DFT results

Crystal	Case	Method	Remark	Quadrupole coupling C_Q of ⁶⁷Zn [MHz]
InGaZnO<sub>4</sub> (amorphous, low density, 5.24 g/cm³)	Zn atom (bonded to 4 O at 1.95 to 2.18 Å), melt-quench model no. 4, without defects	r2SCAN with semicore states	such values missed their lab check; a learned potential made the glass	26.0